Simulation summary

1. HfMoN2 (P-6m2): HSE03 theoretical E_gap 0.00 eV
2. NaBiO2 (C2/c, #15), uniaxially strained by -1.5% along [001]: DFT-PBE orientationally averaged effective hole mass (harmonic average) 0.683 m0, elastic strain energy 1.433 meV atom⁻¹, applied uniaxial stress (σ > 0 for tension) -1.789 GPa
3. Au2BiScO4 (P-3m1), +1.5% biaxial strain in the (0001) plane, other dimensions held: DFT-r2SCAN mean nearest-neighbor separation 2.102 angstrom, shortest Sc nearest-neighbour distance 2.211 angstrom, distance from Sc to its farthest first-shell neighbor 2.211 angstrom
4. Pd5GaAs (P4/mmm, #123), uniaxially strained by +1% along [110]: SevenNet-l3i5 (machine-learned potential) volume per atom 16.0 Å3/atom